At the r²SCAN level, the (110) surface of CoCuAl2 (Fm-3m) (6.1 Å film) shows a mean distance to the nearest neighbour of 2.455 Å, a distance between the film's outermost nuclei of 4.250 Å and a shortest distance between two atoms of 2.397 Å.
According to PET-OMAD-S (machine-learned potential), In4Zn3CaN4 (I4mm) (remark: doubtful: it relaxed to a cell whose proportions differ from the given one's by over 8%) has a highest zone-centre vibration of the computed cell of 557.5 cm⁻¹ and an energy of mixing from CaInN and ZnInN in the P4/nmm structure of 93.22 meV/atom.
At the HSE level, a neutral scandium vacancy (next to 2 As, 1 Ge and 3 Te) in Sc4GeAsTe2 (P2/m) (32-atom cell) shows a density of states within about 0.4 eV of the Fermi level of 0.142 states/eV per atom.
At the r²SCAN level, a Pt2Rh4Sc2B(101) slab (I4/mmm) (13.8 Å film) shows a density of states within about 0.2 eV of the Fermi level of 0.911 states/eV per atom.